Simulation summary

We ran r2SCAN+rVV10 on Ni2MnS3 [P-3m1] and found that its net magnetization is 0.00 μB/atom.

When YAu [Cmcm] is calculated with PBE, the net magnetization is 0.00 μB/atom.